Formula & Space group & System & Functional & Result \\
\hline
Zr$_{2}$PtSi$_{2}$ & P4/mbm & - & PET-OMat-S (machine-learned potential) & ΔE$_{f}$ -1.03 eV/atom \\
NbMo3Al2C2 & P3m1 & neutral Al-on-Mo antisite (site 3 of 3), 32-atom cell, from the pure elements & DFT (r2SCAN) & ΔE$_{f}$ 0.95 eV \\